Computed values

At the G0W0@ωB97X-D3(BJ)//ωB97X-D3(BJ) level, gaseous CFBr2I (name: dibromofluoroiodomethane) (remark: not checked against measurements) shows a binding energy of occupied level 11 counted down from the HOMO, degenerate levels counted once of 21.0 eV, a binding energy of occupied level 12 counted down from the HOMO, degenerate levels counted once of 22.8 eV, a binding energy of occupied level 13 counted down from the HOMO, degenerate levels counted once of 25.1 eV, a binding energy of occupied level 14 counted down from the HOMO, degenerate levels counted once of 26.8 eV and a binding energy of occupied level 15 counted down from the HOMO, degenerate levels counted once of 39.1 eV.
At the G0W0@ωB97X-D3(BJ)//ωB97X-D3(BJ) level, gaseous GeCl(OEt) (name: chloro(ethoxo)germanium) (remark: not checked against measurements) shows a binding energy of occupied level 11 counted down from the HOMO, degenerate levels counted once of 20.8 eV, a binding energy of occupied level 12 counted down from the HOMO, degenerate levels counted once of 24.3 eV, a binding energy of occupied level 13 counted down from the HOMO, degenerate levels counted once of 24.4 eV and a binding energy of occupied level 14 counted down from the HOMO, degenerate levels counted once of 30.8 eV.
At the G0W0@ωB97X-D3(BJ)//ωB97X-D3(BJ) level, gaseous B(OiPr) (name: isopropoxoboron) (remark: not checked against measurements) shows a binding energy of occupied level 11 counted down from the HOMO, degenerate levels counted once of 21.6 eV, a binding energy of occupied level 12 counted down from the HOMO, degenerate levels counted once of 23.5 eV, a binding energy of occupied level 13 counted down from the HOMO, degenerate levels counted once of 26.0 eV and a binding energy of occupied level 14 counted down from the HOMO, degenerate levels counted once of 32.9 eV.
At the G0W0@ωB97X-D3(BJ)//ωB97X-D3(BJ) level, gaseous SH(NEtMe) (name: (ethylmethylamido)hydridosulfur) (remark: not checked against measurements) shows a binding energy of occupied level 11 counted down from the HOMO, degenerate levels counted once of 21.4 eV, a binding energy of occupied level 12 counted down from the HOMO, degenerate levels counted once of 23.0 eV, a binding energy of occupied level 13 counted down from the HOMO, degenerate levels counted once of 24.3 eV and a binding energy of occupied level 14 counted down from the HOMO, degenerate levels counted once of 28.8 eV.